Computed values

crystal  symmetry  system  theory  theoretical band gap [eV]
HfPdAl2  P4/mmm, no. 123  on the lattice of HfPdGa2  DFT-LDA  0.00
TiGeO4  F-43m, no. 216  -  RS-DDH  8.21